Q: What does r²SCAN give for tetragonal YCuZnGe$_{2}$ (I$\bar{4}$m2, No. 119)?
A: The density is 6.89 g/cm³.

Q: What does r2SCAN+U+rVV10 give for tetragonal Cs$_{4}$MnSbCl$_{12}$ (P4/mmm, No. 123)?
A: The density is 3.52 g/cm³.

Task: estimate the r²SCAN result for tetragonal Ce$_{2}$Fe$_{2}$O$_{3}$S$_{2}$ (I4/mmm, No. 139).
Answer: density 6.05 g/cm³

Task: estimate the r²SCAN result for cubic In$_{7}$Sn (Fm$\bar{3}$m, No. 225) (remark: elastically unstable).
Answer: density 7.28 g/cm³

Task: estimate the r²SCAN result for Ho₂CuB₈O₁₆ (Pbam, no. 55).
Answer: density 4.65 g/cm³

Task: estimate the r²SCAN result for tetragonal Ba$_{2}$Pt$_{4}$Ga$_{3}$Ge (P$\bar{4}$m2, No. 115).
Answer: density 10.6 g/cm³

Q: What does r²SCAN give for monoclinic SrS$_{3}$O$_{9}$ (P2$_{1}$, No. 4)?
A: The density is 2.85 g/cm³.

Q: What does r²SCAN give for monoclinic GdB$_{12}$H$_{12}$ (Cc, No. 9)?
A: The density is 2.17 g/cm³.

Q: What does r2SCAN+rVV10 give for orthorhombic NH$_{4}$B$_{3}$H$_{8}$ (Cmcm, No. 63)?
A: The density is 0.84 g/cm³.

Task: estimate the r2SCAN+U result for monoclinic Ba$_{8}$FeNb$_{6}$O$_{24}$ (C2/m, No. 12).
Answer: density 6.29 g/cm³

Task: estimate the r²SCAN result for tetragonal RhPtGaAl (P4mm, No. 99) (remark: elastically unstable).
Answer: density 11.7 g/cm³

Q: What does r²SCAN give for tetragonal Ba$_{2}$PdAu$_{3}$Sn$_{4}$ (P$\bar{4}$m2, No. 115)?
A: The density is 9.29 g/cm³.

Q: What does r²SCAN give for orthorhombic Sr$_{5}$Pd$_{2}$Au$_{2}$ (Cmce, No. 64)?
A: The density is 6.38 g/cm³.

Q: What does r2SCAN+U+rVV10 give for monoclinic CrGe$_{2}$F$_{6}$ (C2/c, No. 15)?
A: The density is 4.07 g/cm³.

Q: What does r²SCAN give for orthorhombic Y$_{6}$CoAl$_{2}$ (Imm2, No. 44)?
A: The density is 4.51 g/cm³.

Q: What does r²SCAN give for orthorhombic AgCuSbO$_{4}$ (Imma, No. 74) (remark: elastically unstable)?
A: The density is 6.61 g/cm³.

Task: estimate the r²SCAN result for tetragonal V$_{8}$Ir (I4/mmm, No. 139).
Answer: density 8.36 g/cm³

Task: estimate the r2SCAN+rVV10 result for orthorhombic InTe$_{2}$ (Cmcm, No. 63) (remark: elastically unstable).
Answer: density 6.65 g/cm³

Q: What does r²SCAN give for rhombohedral SnNb(PO$_{4}$)$_{3}$ (R3c, No. 161)?
A: The density is 3.38 g/cm³.

Q: What does r²SCAN give for monoclinic Zr$_{6}$Nb$_{2}$O$_{17}$ (C2, No. 5)?
A: The density is 6.18 g/cm³.

Q: What does r2SCAN+U give for Fe2TiO4 (C2/c)?
A: The density is 4.74 g/cm³.
In the lab, Fe2TiO4 (ulvöspinel, Fd-3m) shows a density of 4.78 g/cm³ (specific gravity of mineral).

Task: estimate the r2SCAN+rVV10 result for trigonal Ba$_{2}$CrTiSe$_{6}$ (P$\bar{3}$m1, No. 164).
Answer: density 5.58 g/cm³

Q: What does r²SCAN give for orthorhombic Ag$_{2}$Zr(SeO$_{3}$)$_{2}$F$_{2}$ (Cmce, No. 64)?
A: The density is 5.43 g/cm³.

Q: What does r²SCAN give for orthorhombic Ca$_{2}$YMg$_{2}$ (Cmmm, No. 65)?
A: The density is 2.20 g/cm³.